According to transition-state theory on r²SCAN+rVV10, one NH3 molecule in amorphous SiBCN with 8% H (modelled as Si28B24N54C8H10) (remark: not checked against measurements; the glass is a bond-switching model; for the intact gas, which may also react with the glass; uncertain by an order of magnitude or more; a real film may be far more permeable; in some cells the gas only turns or shifts at the saddle, or the barrier is only a lower bound for its path, or a lower path may be missing, or counted from a lower form of the glass) has a log10 P (P in mol m⁻¹ s⁻¹ Pa⁻¹, dilute gas, 200 °C, median of 5 cells) of -23.0 and a log10 P (P in mol m⁻¹ s⁻¹ Pa⁻¹, dilute gas, 400 °C, median of 5 cells) of -20.8.

According to r2SCAN, an O atom (bonded to 2 Ga and 1 Zn at 1.83 to 2.00 Å) in amorphous InGaZnO4 (pristine, quenched model 3) (remark: such values missed their lab check; a learned potential made the glass) has a ¹⁷O quadrupole coupling constant (C_Q) of 6.21 MHz and an electric field gradient asymmetry parameter of 0.36.

At the RPBE//rev-vdW-DF2 level, the splitting of adsorbed Ta(CH3O)(NH) into adsorbed Ta(CH3O)N and one hydrogen adatom on the nitrogen-terminated (10-11) plane of epsilon-phase TaN shows a forward activation barrier from the adsorbed reactant of 0.91 eV.

According to r²SCAN+rVV10, Sb-doped wurtzite AlN with Sb on 33.3% of cation sites (relaxed lattice parameters and positions (zero stress), one Al32Sb16N48 SQS, no configurational averaging) has a volume per cation of 24.75 Å^3, an axial ratio c/a of 1.632 and an average internal cell parameter u, in units of c of 0.3770.

According to harmonic transition-state theory on r²SCAN+rVV10//rev-vdW-DF2, the elementary step CH2C(O)CHC(C)O* + * → CH2C(O)CHCC* + O* on Co(0001) (remark: the same calculation in rev-vdW-DF2 missed its lab check on barriers; its magnetic state may differ from rev-vdW-DF2's) has a log10 of the rate constant of the forward reaction in s⁻¹ at 200 °C of 4.0, a log10 of the rate constant of the forward reaction in s⁻¹ at 300 °C of 5.7, a log10 of the rate constant of the forward reaction in s⁻¹ at 400 °C of 6.8 and a base-10 logarithm of the per-site reverse rate constant in s⁻¹ at 300 °C and unit coverages of 1.8.

According to r²SCAN+rVV10//rev-vdW-DF2, the elementary step Si3H8(ads) + Br(ads) → SiH3SiH2SiH2(ads) + HBr(ads) on the Si-terminated (10-12) surface of NbSi2 (remark: the same calculation in rev-vdW-DF2 missed its lab check; only an estimate, as no saddle converged) has an activation energy relative to the separately adsorbed reactants of 1.73 eV.

According to scalar-relativistic PBE0, an isolated neutral V–Ta atom pair (pair energy minus the sum of the isolated-atom energies, lowest state found) (remark: not checked against measurements; lacks spin-orbit coupling, which matters here) has a potential energy of interaction with the atoms 1.6 Å apart of 1.707 eV, a potential energy of interaction with the atoms 1.8 Å apart of -1.360 eV and a potential energy of interaction with the atoms 2 Å apart of -1.869 eV.

At the r2SCAN level, In-doped monoclinic ZrO2 (P21/c) with In on 12.5% of cation sites and charge-compensating vacancies on 3.12% of O sites (relaxed lattice parameters and positions (zero stress), one Zr28In4O62 SQS, no configurational averaging) (remark: not checked against measurements) shows an energy relative to the polar orthorhombic Pca2_1 phase of -46.6 meV per formula unit.

At the rev-vdW-DF2 level, an AlClI3 adsorbate on γ-phase TiAl(110) with Al termination (remark: this method missed its lab check; a bond is so stretched that an adsorbate may be little more than its pieces) shows a formation energy referenced to solid Al and gas-phase HCl, HI and H2 of -5.87 eV.

According to r²SCAN-D4//ωB97X-D3(BJ), dissociative electron attachment to gas-phase MoCl2(CO) yielding MoCl(CO)⁻ + Cl (remark: not checked against measurements; a ground state's spin is unsure) has an Eth (thermochemical, 0 K) of 2.12 eV.

At the r²SCAN+rVV10 level, monoclinic (P21/c) Hf0.5Zr0.5O2 with Sb on 12.5% of the cation sites and compensating vacancies on 3.12% of the O sites (stress-free, one quasi-random Hf14Zr14Sb4O62 cell) (remark: not checked against measurements) shows an energy relative to the polar orthorhombic Pca2_1 phase of -18.9 meV per formula unit.

At the HSE06-D3(BJ)//r²SCAN+rVV10 level, the reaction Al(acac)2* + F* + Hacac(g) → Al(acac)3* + HF(g) at a top Al atom (originally bonded to 2 O and 2 F) on F-covered amorphous Al2O3 (7.2 F atoms/nm²) (surface unit cell of 1.11 nm²) (remark: not checked against measurements; a state may be metastable; crowded by its periodic images; one patch of a glass that a learned potential made; the surface is metastable, as it has a lower form) shows a reaction energy for uptake of the ligand of 0.51 eV.